compound	symmetry	case	functional	remark	isotropic hf interaction constant a of ⁶⁹Ga [MHz]	⁶⁹Ga anisotropic hyperfine parameter b (A∥ = a + 2b) [MHz]
hexagonal gallium nitride	-	Ga-site Ru, charge 0, spin 1/2, about Cs symmetry, nucleus: Ga with 4 N at 1.94 to 1.96 Å, 3.11 Å from the atom with the most spin, mean of 2 alike	DFT-HSE06	the isotropic part lacks core polarization	-11.8	1.17
zinc-blende gallium arsenide	#216	Ta in an interstitial position, charge +1, spin 1, about C3v symmetry, nucleus: Ga with 4 As at 2.38 to 2.55 Å and 1 Ta at 2.69 Å, 2.69 Å from the atom with the most spin, mean of 3 alike	DFT-HSE06	the isotropic part lacks core polarization	-32.0	4.33
monoclinic gallium oxide	-	Ge–Ca complex (Ge_{Ga}–Ca_{Ga}), charge +1, spin 1/2, on the Ga site with 4 O at a mean 1.84 Å and the Ga site with 6 O at a mean 2.00 Å, about C1 symmetry, nucleus: Ga with 4 O at 1.81 to 1.91 Å, 1.91 Å from the atom with the most spin	DD-PBE0 on HSE06 geometries	the isotropic part lacks core polarization	-73.2	1.91